Simulation summary

| crystal | space group | case | functional | remark | result |
|---|---|---|---|---|---|
| CrSe2 | P-3m1 | - | LDA | - | DOS near EF (about ±0.2 eV) 0.620 states/eV per atom; Fermi-surface average of vF 3.410 10⁵ m/s; spin polarization P close to the Fermi level 75.18 %; maximum spin magnetic moment on a single atom 2.283 Bohr magnetons |
| PtNiSi | F-43m | at 2.5 GPa | rSCAN | - | DOS near EF (about ±0.2 eV) 0.559 states/eV per atom; Fermi-surface average of vF 7.261 10⁵ m/s |
| cubic CdAuSb | F4̄3m | +2.4% uniaxial strain along [001] | revPBE+D3(BJ) | - | DOS near EF (about ±0.2 eV) 0.305 states/eV per atom; Fermi-surface average of vF 8.900 10⁵ m/s |
| orthorhombic NbSi | Cmmm | on the lattice of ZrSi | PBEsol | - | DOS near EF (about ±0.2 eV) 0.645 states/eV per atom |
| orthorhombic AuPd₂ | Immm | +6.75% shear strain between [100] and [010] | r2SCAN | - | DOS near EF (about ±0.2 eV) 1.206 states/eV per atom; E_strained − E_unstrained 15.71 meV per atom; τ 4.658 GPa |
| cubic NiTmAs | F4̄3m | on the lattice of TmNiSb | r2SCAN | - | DOS near EF (about ±0.2 eV) 2.924 states/eV per atom; Fermi-surface average of vF 0.462 10⁵ m/s; spin polarization P close to the Fermi level -93.55 %; maximum spin magnetic moment on a single atom 1.626 Bohr magnetons |
| rhombohedral Sn₂CuAgNi₄ | R3̄m | +2.25% uniaxial strain along [0001], other dimensions held | PBE | - | DOS near EF (about ±0.2 eV) 0.597 states/eV per atom; E_strained − E_unstrained 4.759 meV per atom; σ (uniaxial, tension positive) 4.295 GPa |
| Hf2SiRuN4 | Pmmm | - | PBE | - | DOS near EF (about ±0.2 eV) 0.406 states/eV per atom; spin polarization P close to the Fermi level -11.51 %; maximum spin magnetic moment on a single atom 0.634 Bohr magnetons |
| orthorhombic Nb₂ZrN₃ | Immm | +1% biaxial strain in the (001) plane | PBEsol | - | DOS near EF (about ±0.2 eV) 0.408 states/eV per atom; E_strained − E_unstrained 3.651 meV per atom; mean in-plane stress (negative in compression) 5.332 GPa |
| tetragonal CdMg₂Cu₃P₄ | P4̄2m | - | TPSS | - | DOS near EF (about ±0.2 eV) 0.493 states/eV per atom |
| YPtZn | I4mm | - | PBEsol | - | DOS near EF (about ±0.2 eV) 0.447 states/eV per atom; Fermi-surface average of vF 5.205 10⁵ m/s |
| orthorhombic Nb₂HfMg | Pmm2 | at 8 GPa | PBE | - | DOS near EF (about ±0.2 eV) 1.021 states/eV per atom |
| tetragonal PtGe₃Se₃Te | P4/mmm | - | r2SCAN | doubtful | DOS near EF (about ±0.2 eV) 0.222 states/eV per atom |
| cubic Ir₄HfSc | F4̄3m | - | PBEsol | - | DOS near EF (about ±0.2 eV) 0.696 states/eV per atom |
| hexagonal WN | P6₃mc | - | optB88-vdW | - | DOS near EF (about ±0.2 eV) 0.690 states/eV per atom; Fermi-surface average of vF 3.903 10⁵ m/s |
| orthorhombic NiMnCoFe | Pmmm | +2% uniaxial strain along [100] | revTPSS | - | DOS near EF (about ±0.2 eV) 1.260 states/eV per atom; Fermi-surface average of vF 2.715 10⁵ m/s; spin polarization P close to the Fermi level 29.60 %; maximum spin magnetic moment on a single atom 1.879 Bohr magnetons |